Crystal & Case & Functional & Result \\
\hline
subsurface interstitial B under the Si-terminated NbSi2(10-12) surface & 1.0 B atoms/nm², most stable site 2.15 to 4.3 Å deep & rev-vdW-DF2 & vertical offset of B above the highest atoms of the clean substrate -3.60 Å; closest boron–silicon contact distance 2.01 Å; net Bader charge of B -1.80 e \\
atomic B on the Cu(100) surface & 1.7 B atoms/nm², most stable site & rev-vdW-DF2 & vertical offset of B above the highest atoms of the clean substrate 0.53 Å; closest boron–copper contact distance 1.96 Å; net Bader charge of B -0.12 e \\
adatom of boron on the NiSi$_{2}$(111) surface terminated by silicon atoms & 2.0 B/nm², most stable site & rev-vdW-DF2 & vertical offset of B above the highest atoms of the clean substrate 0.90 Å; closest boron–nickel contact distance 2.06 Å; closest boron–silicon contact distance 2.09 Å; net Bader charge of B -0.84 e \\